Relaxed structures from a DFT study of the reaction O-H* + SnI4 → O-SnI3* + HI (first ligand exchange) on α-cristobalite SiO2(101) with 4.9 single silanols per nm²

They can include metastable forms, forms that only their symmetry keeps from distorting, and reference structures, such as a clean host or a free molecule. Many lattices were held, and may come from another functional. Learned potentials proposed many of the starting structures, and made any amorphous part.

A slab (16 H, 4 I, 64 O, 32 Si and 1 Sn atoms), relaxed in r2SCAN+rVV10 with the first 40 atoms held:
117
Lattice="12.8567 0 0 -2.0524 12.6918 0 0 0 27.5" pbc="T T F"
H 7.08 2.814 6
H 3.353 5.987 6
H -0.375 9.16 6
H 8.755 12.333 6
H 1.73 0.184 6.474
H 10.859 3.357 6.474
H 7.132 6.53 6.474
H 3.405 9.703 6.474
O 5.86 1.102 7.332
O 2.133 4.275 7.332
O 11.262 7.448 7.332
O 7.535 10.621 7.332
Si 6.589 2.542 7.355
Si 2.862 5.715 7.355
Si -0.866 8.888 7.355
Si 8.264 12.061 7.355
Si 2.254 0.295 7.843
O 9.267 0.518 7.773
Si 11.383 3.467 7.843
O 5.539 3.691 7.773
Si 7.656 6.64 7.843
O 1.812 6.864 7.773
Si 3.929 9.813 7.843
O 10.941 10.037 7.773
O 0 2.816 7.898
O 9.129 5.989 7.898
O 5.402 9.162 7.898
O 1.675 12.335 7.898
Si 5.232 0.017 8.345
O 2.383 1.84 8.29
Si 1.505 3.19 8.345
O 11.512 5.013 8.29
Si 10.634 6.363 8.345
O 7.785 8.186 8.29
Si 6.907 9.536 8.345
O 4.058 11.358 8.29
O 7.806 2.577 8.414
O 4.078 5.75 8.414
O 0.351 8.923 8.414
O 9.481 12.096 8.414
Si 10.776 11.239 8.849
Si 9.107 1.72 8.85
O 10.409 2.676 8.864
Si 5.379 4.891 8.851
O 6.68 5.848 8.866
Si 1.651 8.066 8.856
O 2.955 9.021 8.867
O -0.772 12.189 8.868
O 5.272 0.646 9.831
O 1.532 3.822 9.829
O 10.67 7.012 9.82
O 6.904 10.171 9.83
O 8.924 1.144 10.346
O 5.19 4.292 10.342
O 10.533 10.674 10.342
O 1.461 7.504 10.362
O 0.103 2.128 11.243
O 9.212 5.333 11.207
O 1.744 11.677 11.231
Si 4.61 0.389 11.275
Si 0.874 3.553 11.273
Si 9.996 6.75 11.257
O 5.47 8.524 11.289
Si 6.257 9.942 11.29
O 3.589 1.601 11.603
O -0.146 4.754 11.621
O 8.973 7.948 11.601
O 5.251 11.153 11.645
Si 9.416 1.361 11.874
Si 5.688 4.51 11.869
Si 1.932 7.694 11.902
Si 11.054 10.84 11.863
O -0.333 10.194 11.998
O 10.881 0.722 12.108
O 7.162 3.903 12.111
O 3.403 7.076 12.138
O 9.561 2.929 12.242
O 5.79 6.078 12.223
O 2.04 9.258 12.309
Si 1.187 10.623 12.335
O -1.647 12.398 12.287
O 5.746 0.392 12.423
Si 12.425 1.089 12.376
O 2.037 3.559 12.4
Si 8.707 4.294 12.352
O 11.154 6.754 12.386
Si 4.951 7.448 12.39
O 7.442 9.949 12.389
Si 3.379 2.729 12.747
O 8.354 0.62 12.83
O 4.651 3.722 12.837
Si -0.385 5.891 12.754
O 0.884 6.89 12.839
Si 8.745 9.069 12.751
O 10.025 10.059 12.837
Si 5.057 12.281 12.804
O -0.232 1.778 13.841
O 8.92 4.994 13.811
O 1.37 11.291 13.813
O 5.136 8.043 13.889
H 1.033 12.189 13.928
H 0.638 1.67 14.249
O 3.046 1.996 14.167
H 9.821 4.949 14.164
O -0.742 5.18 14.176
H 6.035 8.232 14.19
O 8.413 8.35 14.172
H -0.375 4.302 14.335
H 8.723 7.445 14.297
O 4.971 11.65 14.284
H 4.255 11.04 14.495
H 3.742 1.782 14.8
I 2.732 8.801 15.95
I -1.343 10.721 16.017
I 4.407 0.282 17.055
Sn 1.1 10.572 17.107
I 0.803 9.938 19.695

A slab (16 H, 4 I, 64 O, 32 Si and 1 Sn atoms), relaxed in r2SCAN+rVV10 with the first 40 atoms held:
117
Lattice="12.8567 0 0 -2.0524 12.6918 0 0 0 27.5" pbc="T T F"
H 7.08 2.814 6
H 3.353 5.987 6
H -0.375 9.16 6
H 8.755 12.333 6
H 1.73 0.184 6.474
H 10.859 3.357 6.474
H 7.132 6.53 6.474
H 3.405 9.703 6.474
O 5.86 1.102 7.332
O 2.133 4.275 7.332
O 11.262 7.448 7.332
O 7.535 10.621 7.332
Si 6.589 2.542 7.355
Si 2.862 5.715 7.355
Si -0.866 8.888 7.355
Si 8.264 12.061 7.355
Si 2.254 0.294 7.843
O 9.266 0.518 7.774
Si 11.383 3.467 7.843
O 5.539 3.691 7.774
Si 7.656 6.64 7.843
O 1.812 6.864 7.774
Si 3.929 9.813 7.843
O 10.942 10.037 7.774
O 0 2.816 7.898
O 9.129 5.989 7.898
O 5.402 9.162 7.898
O 1.675 12.335 7.898
Si 5.232 0.017 8.345
O 2.383 1.84 8.29
Si 1.505 3.19 8.345
O 11.512 5.013 8.29
Si 10.634 6.363 8.345
O 7.785 8.186 8.29
Si 6.907 9.536 8.345
O 4.058 11.358 8.29
O 7.806 2.577 8.414
O 4.078 5.75 8.414
O 0.351 8.923 8.414
O 9.48 12.096 8.414
Si 9.103 1.721 8.848
O 10.411 2.669 8.867
Si 5.38 4.893 8.853
O 6.681 5.85 8.865
Si 1.65 8.066 8.858
O 2.955 9.019 8.868
Si 10.776 11.241 8.851
O -0.77 12.187 8.87
O 5.271 0.619 9.843
O 1.548 3.799 9.84
O 10.688 7.008 9.819
O 6.93 10.169 9.829
O 8.868 1.157 10.341
O 5.199 4.322 10.353
O 1.444 7.514 10.366
O 10.528 10.693 10.35
O 9.261 5.273 11.177
Si 10.017 6.704 11.246
O 5.464 8.488 11.22
Si 4.64 0.365 11.304
O 0.15 2.086 11.262
Si 0.921 3.513 11.297
Si 6.267 9.895 11.27
O 1.784 11.646 11.291
O 3.629 1.577 11.638
O -0.122 4.704 11.634
O 8.964 7.877 11.586
O 5.263 11.103 11.633
Si 9.409 1.338 11.854
Si 5.691 4.529 11.884
Si 1.918 7.679 11.908
Si 11.03 10.821 11.881
O 10.877 0.685 11.978
O -0.348 10.188 12.002
O 7.171 3.923 12.108
O 3.397 7.074 12.113
O 9.551 2.892 12.275
Si 8.722 4.276 12.345
O 5.794 6.094 12.273
O 5.797 0.36 12.433
Si 12.394 1.069 12.368
O 2.08 3.54 12.422
O 11.171 6.712 12.38
Si 4.939 7.46 12.367
O 2.003 9.23 12.365
O 7.431 9.865 12.392
Si 1.166 10.613 12.37
O -1.708 12.357 12.386
Si 8.741 8.987 12.744
O 8.391 0.564 12.837
Si 3.42 2.7 12.792
O 4.657 3.742 12.838
Si -0.373 5.843 12.756
O 0.886 6.855 12.849
O 10.015 9.983 12.822
Si 5.093 12.227 12.793
O 12.498 1.846 13.797
O 8.948 5.017 13.785
O 5.109 8.163 13.828
O 1.284 11.388 13.802
H 9.849 4.966 14.139
O 3.233 1.991 14.235
O -0.731 5.137 14.182
H 8.665 7.292 14.195
H 6.009 8.2 14.181
O 8.433 8.231 14.155
H 3.38 1.036 14.26
H -0.399 4.239 14.31
H 4.676 10.651 14.321
O 5.03 11.546 14.262
H 0.017 1.373 14.552
H 0.908 10.946 14.573
I 8.204 11.554 15.581
I -0.951 8.855 15.657
I 1.324 0.321 16.679
Sn 10.489 10.86 16.77
I 10.022 10.206 19.322

A slab (16 H, 4 I, 64 O, 32 Si and 1 Sn atoms), relaxed in r2SCAN+rVV10 with the first 40 atoms held:
117
Lattice="12.8567 0 0 -2.0524 12.6918 0 0 0 27.5" pbc="T T F"
H 7.08 2.814 6
H 3.353 5.987 6
H -0.375 9.16 6
H 8.755 12.333 6
H 1.73 0.184 6.474
H 10.859 3.357 6.474
H 7.132 6.53 6.474
H 3.405 9.703 6.474
O 5.86 1.102 7.332
O 2.133 4.275 7.332
O 11.262 7.448 7.332
O 7.535 10.621 7.332
Si 6.589 2.542 7.355
Si 2.862 5.715 7.355
Si -0.866 8.888 7.355
Si 8.264 12.061 7.355
Si 2.254 0.295 7.843
O 9.267 0.518 7.773
Si 11.383 3.467 7.843
O 5.539 3.691 7.773
Si 7.656 6.64 7.843
O 1.812 6.864 7.773
Si 3.929 9.813 7.843
O 10.941 10.037 7.773
O 0 2.816 7.898
O 9.129 5.989 7.898
O 5.402 9.162 7.898
O 1.675 12.335 7.898
Si 5.232 0.017 8.345
O 2.383 1.84 8.29
Si 1.505 3.19 8.345
O 11.512 5.013 8.29
Si 10.634 6.363 8.345
O 7.785 8.186 8.29
Si 6.907 9.536 8.345
O 4.058 11.358 8.29
O 7.806 2.577 8.414
O 4.078 5.75 8.414
O 0.351 8.923 8.414
O 9.481 12.096 8.414
Si 9.103 1.721 8.848
O 10.41 2.67 8.866
Si 5.38 4.893 8.853
O 6.682 5.849 8.865
Si 1.65 8.066 8.857
O 2.955 9.019 8.867
Si 10.776 11.24 8.85
O -0.77 12.187 8.869
O 5.271 0.619 9.843
O 1.545 3.797 9.841
O 10.688 7.006 9.82
O 6.932 10.17 9.827
O 8.87 1.155 10.34
O 10.527 10.691 10.349
O 5.198 4.323 10.353
O 1.445 7.513 10.365
O 9.264 5.27 11.18
Si 10.018 6.701 11.248
O 5.47 8.485 11.215
Si 4.64 0.364 11.304
O 0.149 2.085 11.267
Si 0.92 3.512 11.299
Si 6.269 9.894 11.268
O 1.782 11.647 11.29
O 3.629 1.576 11.639
O -0.122 4.702 11.641
O 8.964 7.874 11.588
O 5.26 11.098 11.632
Si 9.409 1.333 11.854
Si 5.692 4.527 11.884
Si 1.921 7.68 11.905
Si 11.031 10.817 11.878
O 10.877 0.682 11.982
O -0.347 10.184 11.998
O 7.172 3.92 12.104
O 3.401 7.076 12.109
O 9.55 2.887 12.278
Si 8.722 4.271 12.345
O 5.796 6.092 12.275
O 5.797 0.358 12.433
Si 12.395 1.065 12.371
O 2.081 3.54 12.423
O 11.172 6.712 12.382
Si 4.944 7.46 12.364
O 2.006 9.231 12.363
O 7.433 9.867 12.389
Si 1.165 10.611 12.367
O -1.706 12.353 12.384
Si 8.74 8.987 12.743
O 8.39 0.558 12.836
Si 3.42 2.7 12.792
O 4.658 3.741 12.838
Si -0.37 5.845 12.758
O 0.891 6.856 12.847
O 10.017 9.979 12.822
Si 5.091 12.222 12.792
O 12.503 1.835 13.802
O 8.945 5.01 13.787
O 5.118 8.17 13.821
O 1.281 11.385 13.8
H 9.843 4.953 14.146
O 3.233 1.989 14.235
O -0.724 5.15 14.19
H 8.671 7.3 14.206
H 6.018 8.193 14.177
O 8.422 8.234 14.154
H 3.386 1.036 14.26
H -0.372 4.262 14.334
H 4.697 10.631 14.307
O 5.021 11.538 14.258
H 0.014 1.355 14.557
H 0.907 10.943 14.572
I 8.208 11.564 15.586
I -0.984 8.826 15.669
I 1.345 0.292 16.677
Sn 10.485 10.852 16.781
I 10.013 10.214 19.337

A slab (16 H, 64 O and 32 Si atoms), relaxed in r2SCAN+rVV10 with the first 40 atoms held:
112
Lattice="12.8567 0 0 -2.0524 12.6918 0 0 0 27.5" pbc="T T F"
H 7.08 2.814 6
H 3.353 5.987 6
H -0.375 9.16 6
H 8.755 12.333 6
H 1.73 0.184 6.474
H 10.859 3.357 6.474
H 7.132 6.53 6.474
H 3.405 9.703 6.474
O 5.86 1.102 7.332
O 2.133 4.275 7.332
O 11.262 7.448 7.332
O 7.535 10.621 7.332
Si 6.589 2.542 7.355
Si 2.862 5.715 7.355
Si -0.866 8.888 7.355
Si 8.264 12.061 7.355
Si 2.254 0.294 7.843
O 9.266 0.518 7.774
Si 11.383 3.467 7.843
O 5.539 3.691 7.774
Si 7.656 6.64 7.843
O 1.812 6.864 7.774
Si 3.929 9.813 7.843
O 10.942 10.037 7.774
O 0 2.816 7.898
O 9.129 5.989 7.898
O 5.402 9.162 7.898
O 1.675 12.335 7.898
Si 5.232 0.017 8.345
O 2.383 1.84 8.29
Si 1.505 3.19 8.345
O 11.512 5.013 8.29
Si 10.634 6.363 8.345
O 7.785 8.186 8.29
Si 6.907 9.536 8.345
O 4.058 11.358 8.29
O 7.806 2.577 8.414
O 4.078 5.75 8.414
O 0.351 8.923 8.414
O 9.48 12.096 8.414
Si 9.105 1.719 8.855
O 10.408 2.674 8.865
Si 5.378 4.893 8.854
O 6.681 5.849 8.866
Si 1.651 8.065 8.853
O 2.953 9.021 8.866
Si 10.78 11.238 8.854
O -0.774 12.194 8.866
O 5.246 0.657 9.826
O 1.522 3.832 9.824
O 10.652 7.006 9.824
O 6.931 10.179 9.822
O 8.912 1.147 10.355
O 5.187 4.325 10.355
O 1.457 7.488 10.35
O 10.587 10.663 10.352
O 0.046 2.184 11.241
O 9.179 5.354 11.239
O 5.445 8.533 11.226
O 1.707 11.713 11.248
Si 4.564 0.428 11.266
Si 0.837 3.598 11.262
Si 9.968 6.77 11.261
Si 6.239 9.946 11.255
O 3.562 1.653 11.591
O -0.175 4.815 11.585
O 8.952 7.983 11.584
O 5.228 11.164 11.57
Si 9.369 1.364 11.896
Si 5.646 4.55 11.894
Si 1.917 7.713 11.888
Si 11.045 10.882 11.892
O 10.842 0.762 12.157
O 7.115 3.942 12.16
O 3.389 7.109 12.151
O 2.034 9.282 12.248
O -0.342 10.275 12.158
O 9.484 2.932 12.265
O 5.765 6.118 12.26
O -1.696 12.45 12.257
O 5.722 0.441 12.398
Si 12.39 1.141 12.383
O 1.992 3.621 12.396
Si 8.665 4.318 12.384
O 11.124 6.794 12.394
Si 4.936 7.498 12.375
O 7.392 9.962 12.391
Si 1.205 10.66 12.385
Si 3.321 2.767 12.746
Si -0.408 5.93 12.741
Si 8.716 9.098 12.74
Si 4.993 12.265 12.739
O 8.311 0.577 12.835
O 4.585 3.773 12.839
O 0.861 6.93 12.833
O 9.984 10.099 12.833
O -0.226 1.824 13.843
O 8.906 5.007 13.842
O 5.174 8.197 13.83
O 1.444 11.332 13.85
O 4.653 11.515 14.144
H 0.681 1.776 14.179
O 2.97 2.045 14.163
H 9.815 4.963 14.176
O -0.76 5.2 14.154
H 6.081 8.145 14.169
O 8.363 8.367 14.152
H 2.352 11.286 14.184
H -0.363 4.338 14.325
H 8.745 7.495 14.313
H 5.005 10.625 14.273
H 3.401 1.206 14.362

A slab (15 H, 3 I, 64 O, 32 Si and 1 Sn atoms), relaxed in r2SCAN+rVV10 with the first 40 atoms held:
115
Lattice="12.8567 0 0 -2.0524 12.6918 0 0 0 27.5" pbc="T T F"
H 7.08 2.814 6
H 3.353 5.987 6
H -0.375 9.16 6
H 8.755 12.333 6
H 1.73 0.184 6.474
H 10.859 3.357 6.474
H 7.132 6.53 6.474
H 3.405 9.703 6.474
O 5.86 1.102 7.332
O 2.133 4.275 7.332
O 11.262 7.448 7.332
O 7.535 10.621 7.332
Si 6.589 2.542 7.355
Si 2.862 5.715 7.355
Si -0.866 8.888 7.355
Si 8.264 12.061 7.355
Si 2.254 0.295 7.843
O 9.267 0.518 7.773
Si 11.383 3.467 7.843
O 5.539 3.691 7.773
Si 7.656 6.64 7.843
O 1.812 6.864 7.773
Si 3.929 9.813 7.843
O 10.941 10.037 7.773
O 0 2.816 7.898
O 9.129 5.989 7.898
O 5.402 9.162 7.898
O 1.675 12.335 7.898
Si 5.232 0.017 8.345
O 2.383 1.84 8.29
Si 1.505 3.19 8.345
O 11.512 5.013 8.29
Si 10.634 6.363 8.345
O 7.785 8.186 8.29
Si 6.907 9.536 8.345
O 4.058 11.358 8.29
O 7.806 2.577 8.414
O 4.078 5.75 8.414
O 0.351 8.923 8.414
O 9.481 12.096 8.414
Si 10.776 11.238 8.849
Si 9.107 1.719 8.854
O 10.409 2.676 8.864
Si 5.379 4.893 8.852
O 6.681 5.848 8.865
Si 1.652 8.066 8.854
O 2.954 9.022 8.866
O -0.773 12.189 8.868
O 5.241 0.636 9.841
O 1.526 3.829 9.824
O 10.668 7.007 9.822
O 6.933 10.181 9.821
O 10.534 10.658 10.335
O 8.926 1.148 10.354
O 5.191 4.321 10.352
O 1.466 7.489 10.354
O 0.107 2.128 11.24
O 9.222 5.315 11.211
O 5.456 8.513 11.21
Si 4.6 0.399 11.305
Si 0.862 3.562 11.265
Si 9.992 6.74 11.256
Si 6.252 9.926 11.255
O 1.73 11.689 11.275
O -0.174 4.755 11.605
O 8.954 7.93 11.592
O 5.239 11.133 11.596
O 3.602 1.622 11.658
Si 9.404 1.35 11.891
Si 5.677 4.542 11.882
Si 1.928 7.692 11.895
Si 11.038 10.831 11.862
O -0.352 10.179 12.022
O 10.878 0.74 12.134
O 7.147 3.928 12.128
O 3.406 7.095 12.151
O 9.523 2.915 12.278
O 5.794 6.109 12.254
O 2.023 9.254 12.292
O -1.671 12.388 12.268
O 5.766 0.397 12.425
Si 12.431 1.092 12.378
O 2.026 3.606 12.386
Si 8.696 4.297 12.365
O 11.146 6.76 12.391
Si 4.954 7.483 12.363
O 7.41 9.921 12.386
Si 1.166 10.624 12.359
Si -0.393 5.888 12.745
Si 8.725 9.052 12.739
O 8.35 0.571 12.833
Si 3.357 2.774 12.773
O 4.629 3.771 12.844
O 0.88 6.881 12.828
O 9.998 10.046 12.824
Si 5.048 12.235 12.776
O -0.19 1.776 13.84
O 8.921 5.013 13.817
O 5.194 8.186 13.817
O 1.307 11.33 13.803
H 6.11 8.18 14.136
H 0.713 1.725 14.186
O 2.983 2.147 14.225
H 9.824 4.964 14.162
O -0.74 5.178 14.17
O 8.383 8.324 14.157
H 4.908 10.537 14.22
O 4.868 11.502 14.209
H -0.366 4.303 14.331
H 8.706 7.421 14.275
H 3.623 1.596 14.692
Sn 1.149 10.826 15.686
I 2.314 8.472 16.086
I -1.466 10.81 16.197
I 4.453 0.144 16.928

A slab (15 H, 3 I, 64 O, 32 Si and 1 Sn atoms), relaxed in r2SCAN+rVV10 with the first 40 atoms held:
115
Lattice="12.8567 0 0 -2.0524 12.6918 0 0 0 27.5" pbc="T T F"
H 7.08 2.814 6
H 3.353 5.987 6
H -0.375 9.16 6
H 8.755 12.333 6
H 1.73 0.184 6.474
H 10.859 3.357 6.474
H 7.132 6.53 6.474
H 3.405 9.703 6.474
O 5.86 1.102 7.332
O 2.133 4.275 7.332
O 11.262 7.448 7.332
O 7.535 10.621 7.332
Si 6.589 2.542 7.355
Si 2.862 5.715 7.355
Si -0.866 8.888 7.355
Si 8.264 12.061 7.355
Si 2.254 0.295 7.843
O 9.267 0.518 7.773
Si 11.383 3.467 7.843
O 5.539 3.691 7.773
Si 7.656 6.64 7.843
O 1.812 6.864 7.773
Si 3.929 9.813 7.843
O 10.941 10.037 7.773
O 0 2.816 7.898
O 9.129 5.989 7.898
O 5.402 9.162 7.898
O 1.675 12.335 7.898
Si 5.232 0.017 8.345
O 2.383 1.84 8.29
Si 1.505 3.19 8.345
O 11.512 5.013 8.29
Si 10.634 6.363 8.345
O 7.785 8.186 8.29
Si 6.907 9.536 8.345
O 4.058 11.358 8.29
O 7.806 2.577 8.414
O 4.078 5.75 8.414
O 0.351 8.923 8.414
O 9.481 12.096 8.414
Si 10.778 11.239 8.845
Si 9.107 1.719 8.853
O 10.408 2.675 8.865
Si 5.378 4.893 8.853
O 6.681 5.847 8.866
Si 1.65 8.065 8.851
O 2.954 9.02 8.868
O -0.772 12.19 8.867
O 5.257 0.642 9.839
O 1.542 3.836 9.82
O 10.646 7.001 9.829
O 6.943 10.162 9.829
O 8.932 1.131 10.348
O 1.439 7.488 10.345
O 10.551 10.661 10.333
O 5.178 4.321 10.351
O 0.126 2.124 11.214
Si 4.632 0.378 11.303
Si 0.883 3.555 11.259
O 9.238 5.328 11.274
Si 10.011 6.752 11.291
O 5.493 8.499 11.263
Si 6.304 9.902 11.282
O 1.808 11.644 11.26
O -0.154 4.738 11.612
O 5.284 11.109 11.618
O 3.607 1.569 11.678
O 8.993 7.947 11.662
Si 11.093 10.844 11.844
Si 9.44 1.342 11.873
Si 5.691 4.509 11.878
Si 1.952 7.651 11.871
O 3.428 7.029 12.046
O -0.3 10.176 11.982
O 10.912 0.718 12.102
O 7.159 3.873 12.07
O -1.603 12.403 12.242
O 9.556 2.905 12.25
O 5.806 6.066 12.292
O 2.069 9.209 12.3
Si 1.222 10.585 12.335
O 5.805 0.387 12.421
Si 12.461 1.085 12.351
O 2.048 3.575 12.381
Si 8.694 4.268 12.378
O 11.198 6.76 12.39
Si 4.96 7.436 12.37
O 7.463 9.914 12.404
O 8.396 0.564 12.835
Si 3.372 2.74 12.775
O 4.656 3.719 12.842
Si -0.362 5.871 12.755
O 0.926 6.85 12.833
Si 8.802 9.091 12.802
O 10.07 10.092 12.836
Si 5.093 12.233 12.76
O -0.18 1.775 13.815
O 1.356 11.3 13.781
O 8.805 4.895 13.868
O 5.197 8.035 13.863
H 4.974 8.959 14.038
H 0.719 1.727 14.171
O 2.996 2.125 14.235
H 9.687 5.107 14.198
O -0.684 5.162 14.184
O 4.925 11.4 14.151
H -0.419 4.239 14.283
O 8.677 8.477 14.292
H 7.904 7.932 14.472
H 3.648 1.584 14.697
H 4.713 11.879 14.959
Sn 1.16 10.805 15.656
I 2.184 8.398 16.091
I -1.413 11.056 16.242
I 4.706 0.04 16.823

A slab (15 H, 3 I, 64 O, 32 Si and 1 Sn atoms), relaxed in r2SCAN+rVV10 with the first 40 atoms held:
115
Lattice="12.8567 0 0 -2.0524 12.6918 0 0 0 27.5" pbc="T T F"
H 7.08 2.814 6
H 3.353 5.987 6
H -0.375 9.16 6
H 8.755 12.333 6
H 1.73 0.184 6.474
H 10.859 3.357 6.474
H 7.132 6.53 6.474
H 3.405 9.703 6.474
O 5.86 1.102 7.332
O 2.133 4.275 7.332
O 11.262 7.448 7.332
O 7.535 10.621 7.332
Si 6.589 2.542 7.355
Si 2.862 5.715 7.355
Si -0.866 8.888 7.355
Si 8.264 12.061 7.355
Si 2.254 0.295 7.843
O 9.267 0.518 7.773
Si 11.383 3.467 7.843
O 5.539 3.691 7.773
Si 7.656 6.64 7.843
O 1.812 6.864 7.773
Si 3.929 9.813 7.843
O 10.941 10.037 7.773
O 0 2.816 7.898
O 9.129 5.989 7.898
O 5.402 9.162 7.898
O 1.675 12.335 7.898
Si 5.232 0.017 8.345
O 2.383 1.84 8.29
Si 1.505 3.19 8.345
O 11.512 5.013 8.29
Si 10.634 6.363 8.345
O 7.785 8.186 8.29
Si 6.907 9.536 8.345
O 4.058 11.358 8.29
O 7.806 2.577 8.414
O 4.078 5.75 8.414
O 0.351 8.923 8.414
O 9.481 12.096 8.414
Si 1.646 8.065 8.848
Si 10.778 11.24 8.846
Si 9.107 1.719 8.854
O 10.409 2.676 8.864
Si 5.378 4.894 8.855
O 6.682 5.847 8.866
O 2.955 9.015 8.87
O -0.772 12.19 8.867
O 5.251 0.628 9.844
O 1.544 3.833 9.821
O 10.662 7.005 9.824
O 6.954 10.151 9.835
O 1.403 7.478 10.334
O 10.552 10.663 10.333
O 8.929 1.148 10.355
O 5.182 4.344 10.364
O 0.129 2.107 11.203
O 9.236 5.304 11.222
O 5.505 8.476 11.242
Si 4.635 0.362 11.314
Si 0.882 3.539 11.256
Si 10.006 6.73 11.269
Si 6.306 9.887 11.286
O 1.794 11.635 11.278
O -0.165 4.717 11.606
O 8.977 7.917 11.632
O 5.293 11.098 11.616
O 3.616 1.564 11.683
Si 9.421 1.343 11.888
Si 5.672 4.533 11.898
Si 1.911 7.635 11.859
Si 11.075 10.84 11.852
O 3.388 6.999 12.008
O -0.318 10.175 12.003
O 10.901 0.735 12.112
O 7.148 3.922 12.109
O 9.526 2.906 12.287
O 5.764 6.089 12.338
Si 4.901 7.455 12.341
O 2.04 9.186 12.294
Si 1.208 10.573 12.35
O -1.626 12.396 12.262
O 5.805 0.365 12.43
Si 12.453 1.087 12.354
O 2.042 3.561 12.381
Si 8.694 4.287 12.368
O 11.174 6.731 12.387
O 7.449 9.871 12.427
O 8.386 0.55 12.836
Si 3.37 2.73 12.779
O 4.641 3.726 12.849
Si -0.384 5.843 12.75
O 0.9 6.828 12.831
Si 8.797 9.043 12.791
O 10.035 10.082 12.82
Si 5.089 12.207 12.784
O -0.177 1.795 13.809
O 8.872 4.996 13.826
O 5.016 8.254 13.76
O 1.365 11.262 13.804
H 0.723 1.738 14.165
O 2.992 2.117 14.239
H 9.775 5.029 14.173
O -0.72 5.123 14.172
H 5.138 10.542 14.245
O 4.891 11.475 14.216
H -0.43 4.207 14.273
H 8.441 7.44 14.298
O 8.701 8.367 14.256
H 4.416 8.006 14.473
H 3.637 1.573 14.708
Sn 1.171 10.766 15.677
I 2.213 8.336 16.155
I -1.437 10.738 16.174
I 4.539 0.022 16.94

A slab (15 H, 3 I, 64 O, 32 Si and 1 Sn atoms), relaxed in r2SCAN+rVV10 with the first 40 atoms held:
115
Lattice="12.8567 0 0 -2.0524 12.6918 0 0 0 27.5" pbc="T T F"
H 7.08 2.814 6
H 3.353 5.987 6
H -0.375 9.16 6
H 8.755 12.333 6
H 1.73 0.184 6.474
H 10.859 3.357 6.474
H 7.132 6.53 6.474
H 3.405 9.703 6.474
O 5.86 1.102 7.332
O 2.133 4.275 7.332
O 11.262 7.448 7.332
O 7.535 10.621 7.332
Si 6.589 2.542 7.355
Si 2.862 5.715 7.355
Si -0.866 8.888 7.355
Si 8.264 12.061 7.355
Si 2.254 0.294 7.843
O 9.266 0.518 7.774
Si 11.383 3.467 7.843
O 5.539 3.691 7.774
Si 7.656 6.64 7.843
O 1.812 6.864 7.774
Si 3.929 9.813 7.843
O 10.942 10.037 7.774
O 0 2.816 7.898
O 9.129 5.989 7.898
O 5.402 9.162 7.898
O 1.675 12.335 7.898
Si 5.232 0.017 8.345
O 2.383 1.84 8.29
Si 1.505 3.19 8.345
O 11.512 5.013 8.29
Si 10.634 6.363 8.345
O 7.785 8.186 8.29
Si 6.907 9.536 8.345
O 4.058 11.358 8.29
O 7.806 2.577 8.414
O 4.078 5.75 8.414
O 0.351 8.923 8.414
O 9.48 12.096 8.414
Si 10.776 11.238 8.848
Si 9.107 1.718 8.854
O 10.409 2.675 8.866
Si 5.379 4.893 8.853
O 6.681 5.849 8.866
Si 1.652 8.066 8.854
O 2.954 9.021 8.867
O -0.773 12.189 8.868
O 5.243 0.637 9.84
O 1.525 3.828 9.826
O 10.665 7.006 9.824
O 6.935 10.182 9.821
O 10.536 10.655 10.333
O 8.924 1.142 10.351
O 5.191 4.321 10.353
O 1.464 7.491 10.354
O 0.104 2.133 11.248
O 9.225 5.317 11.223
O 5.468 8.509 11.211
Si 4.604 0.399 11.305
Si 0.865 3.563 11.269
Si 9.994 6.742 11.262
Si 6.256 9.926 11.256
O 1.736 11.688 11.273
O -0.167 4.76 11.61
O 8.959 7.931 11.603
O 5.239 11.128 11.598
O 3.605 1.621 11.66
Si 9.407 1.342 11.886
Si 5.683 4.539 11.882
Si 1.934 7.692 11.892
Si 11.047 10.831 11.857
O -0.345 10.176 12.016
O 10.881 0.728 12.122
O 7.152 3.922 12.123
O 3.412 7.092 12.139
O 9.53 2.908 12.268
O 5.8 6.106 12.257
O 2.034 9.255 12.291
O -1.659 12.389 12.259
O 5.771 0.396 12.424
Si 12.431 1.086 12.377
O 2.029 3.602 12.389
Si 8.701 4.287 12.369
O 11.152 6.764 12.393
Si 4.959 7.479 12.361
O 7.415 9.927 12.385
Si 1.173 10.622 12.356
Si -0.387 5.894 12.747
Si 8.731 9.062 12.743
O 8.355 0.567 12.832
Si 3.363 2.772 12.776
O 4.635 3.769 12.845
O 0.889 6.886 12.829
O 10.007 10.052 12.822
Si 5.051 12.232 12.776
O -0.202 1.755 13.846
O 8.922 4.984 13.828
O 5.186 8.183 13.817
O 1.313 11.328 13.801
H 6.099 8.18 14.144
H 0.695 1.689 14.205
O 2.995 2.146 14.23
H 9.823 4.928 14.177
O -0.735 5.192 14.177
O 8.386 8.353 14.17
H 4.887 10.537 14.219
O 4.878 11.502 14.211
H 8.756 7.476 14.328
H -0.32 4.343 14.366
H 3.649 1.623 14.708
Sn 1.127 10.838 15.684
I 2.269 8.475 16.1
I -1.494 10.85 16.157
I 4.443 0.135 16.947
